We ran r2SCAN+rVV10 on SiCl4 adsorbed on bare diamond(100), with symmetric dimers (2×1) (coverage 0.99 per nm², intact) (remark: a lower magnetic state wasn't used; at best metastable, as a reacted form is lower in r2SCAN+rVV10) and found that its smallest interatomic distance between non-bonded adsorbate Cl and surface C atoms is 3.40 angstrom and its largest adsorption-induced change in Si-Cl bond length is 0.004 angstrom.